Simulation summary

According to r²SCAN+rVV10, HfCl4 adsorbed on Si(100)-(2×1), with one Cl on each dimer atom (coverage 0.85 per nm², intact) has a shortest nonbonded distance from Hf of the adsorbed species to Cl of the substrate surface of 3.69 Å and a maximum adsorption-induced Hf–Cl bond length change of 0.008 Å.
At the r²SCAN+rVV10 level, HfCp(NMe2)3 adsorbed on Ge(100)-(2×1), with one Cl on each dimer atom (0.78 intact molecules per nm²) (remark: the gap nearly closes, so it's sensitive to the cell and method; at best metastable, as a reacted form is lower in r2SCAN+rVV10) shows a shortest nonbonded distance from Hf of the adsorbed species to Cl of the substrate surface of 4.12 Å and a maximum adsorption-induced Hf–C bond length change of -0.021 Å.
At the r²SCAN+rVV10 level, HfCl4 adsorbed on Cu(100), with half a layer of Cl in fourfold hollows (c(2×2)) (0.99 intact molecules per nm²) shows a shortest nonbonded distance from Hf of the adsorbed species to Cl of the substrate surface of 3.52 Å and a maximum adsorption-induced Hf–Cl bond length change of 0.008 Å.